Simulation summary

L13 Pt₃Cu
functional: LDA
density of states within about 0.2 eV of the Fermi level: 0.816 states/eV per atom

HfNbCN (space group R3m, #160)
functional: PBE
density of states within about 0.2 eV of the Fermi level: 0.338 states/eV per atom
mean Fermi velocity: 6.536 10⁵ m/s
Drude plasma energy (mean over directions): 6.323 eV
Drude plasma energy (in the basal plane): 6.926 eV
Drude plasma energy (along c): 4.900 eV
resistivity times mean free path, ρλ (mean over directions): 9.224 10⁻¹⁶ Ω m²

Zr₂CIn MAX phase
functional: PW91
density of states within about 0.2 eV of the Fermi level: 0.287 states/eV per atom

Zr₃CN (space group R3c, #161), ε_biax = +1% in the (101̄0) plane
functional: LDA
density of states within about 0.2 eV of the Fermi level: 0.744 states/eV per atom
energy relative to the unstrained cell: 3.126 meV/atom
mean in-plane stress, positive in tension: 3.486 GPa

hcp La (space group P63/mmc), +1.6% biaxial strain in the (0001) plane
functional: BLYP
density of states within about 0.2 eV of the Fermi level: 2.189 states/eV per atom
mean Fermi velocity: 3.075 10⁵ m/s
energy relative to the unstrained cell: 3.031 meV/atom
mean in-plane stress, positive in tension: 0.724 GPa

IrCo2Ag (space group P4/mmm)
functional: PBE
density of states within about 0.2 eV of the Fermi level: 1.161 states/eV per atom
mean Fermi velocity: 3.189 10⁵ m/s
spin polarisation near the Fermi level: -55.44 %
largest spin moment on one atom: 1.921 μB
Drude plasma energy (mean over directions): 6.115 eV
Drude plasma energy (in the basal plane): 6.039 eV

Mn₃NiN (space group Pm3̄m, #221), uniaxial ε_[001] = +1.5%, ε_⊥ = 0
functional: PBE
density of states within about 0.2 eV of the Fermi level: 0.920 states/eV per atom
spin polarisation near the Fermi level: -9.86 %
largest spin moment on one atom: 2.448 μB

WVSe₄ (space group P6̄m2, #187), uniaxial strain ε = -0.75% along [11̄00]
functional: vdW-DF-cx
density of states within about 0.2 eV of the Fermi level: 0.250 states/eV per atom
spin polarisation near the Fermi level: -31.87 %
largest spin moment on one atom: 0.950 μB

CSi7 (space group R3m)
functional: PBE
density of states within about 0.2 eV of the Fermi level: 0.063 states/eV per atom

PbGeNAs (space group P3m1, #156), fixed PbTiNAs cell
functional: LDA
density of states within about 0.2 eV of the Fermi level: 0.297 states/eV per atom
mean Fermi velocity: 9.772 10⁵ m/s

PbSrRu₂O₆ (space group Fm3̄m, #225), at p = 1.5 GPa
functional: PBEsol
remark: doubtful: the k-mesh, or the interpolation on it, may be too coarse
density of states within about 0.2 eV of the Fermi level: 0.508 states/eV per atom
largest spin moment on one atom: 1.121 μB

rocksalt TiN (space group Fm3̄m, #225), ε_biax = -1% in the (001) plane
functional: PBE
density of states within about 0.2 eV of the Fermi level: 0.416 states/eV per atom
mean Fermi velocity: 7.124 10⁵ m/s
energy relative to the unstrained cell: 4.793 meV/atom
mean in-plane stress, positive in tension: -7.196 GPa

Sc4NOCl4, sheet
functional: PBEsol
density of states within about 0.2 eV of the Fermi level: 0.260 states/eV per atom

YHfC₄ (space group Pmmm, #47)
functional: r2SCAN
density of states within about 0.2 eV of the Fermi level: 0.193 states/eV per atom

AgCuAl3 (space group Cm), +0.8% uniaxial strain along [100]
functional: LDA
density of states within about 0.2 eV of the Fermi level: 0.310 states/eV per atom
energy relative to the unstrained cell: 0.330 meV/atom
uniaxial stress, positive in tension: 0.881 GPa

TaSiGe2 (space group R3m)
functional: LAK
density of states within about 0.2 eV of the Fermi level: 0.604 states/eV per atom
mean Fermi velocity: 3.018 10⁵ m/s